Simulation summary

| Formula | Space group | Case | Theory | Remark | Highest-frequency Γ mode without LO–TO splitting [1/cm] |
|---|---|---|---|---|---|
| Cd4HgS3Te2 | R3m | +4.5% shear strain between [11-20] and [1-100] | DFT-PBEsol | without LO-TO splitting | 284 |
| Ti₃Sn | Pm3̄m | - | DFT-r2SCAN | without LO-TO splitting | 249 |
| Hf₂SnSb₃ | P4̄m2 | biaxial ε∥ = +1.5%, (100) plane | DFT-PBEsol | without LO-TO splitting | 202 |
| Na₂LiRhH₆ | P3̄m1 | - | DFT-r2SCAN | without LO-TO splitting | 1920 |
| CaCo₂SiGa | I4mm | keeping the CaCo₂SiSb lattice | DFT-PBEsol | without LO-TO splitting | 391 |
| ordered Ga₀.₇₅In₀.₂₅As₀.₅Sb₀.₅ | Pmm2 | - | DFT (LDA) | without LO-TO splitting | 248 |
| LaPd₂In | R3̄m | - | DFT-PBEsol | without LO-TO splitting | 176 |
| ordered Ge₀.₃₇₅Sn₀.₆₂₅ | R3m | - | GFN1-xTB (tight binding) | without LO-TO splitting | 232 |
| MgInAlO₄ | R3m | - | DFT-r2SCAN | without LO-TO splitting | 730 |
| CdZn₅S₆ | P4̄m2 | - | DFT-PBEsol | without LO-TO splitting | 330 |
| YPd | Cmcm | - | DFT-r2SCAN | without LO-TO splitting | 168 |
| BaVZnF6 | P312 | - | DFT-HSE06 | without LO-TO splitting | 429 |
| Ti2BN | Cmcm | +1.5% shear strain between [100] and [010] | DFT-r2SCAN | without LO-TO splitting | 808 |
| Sr₂TeI₂ | P3̄m1 | biaxial ε∥ = +1%, (0001) plane | DFT (LDA) | without LO-TO splitting | 152 |
| CsAlF₄ | P4/mmm | keeping the RbAlF₄ lattice | DFT-r2SCAN | without LO-TO splitting | 717 |
| AuLi | I4₁/amd | - | PET-MAD-S 1.6 (machine-learned potential) | without LO-TO splitting | 357 |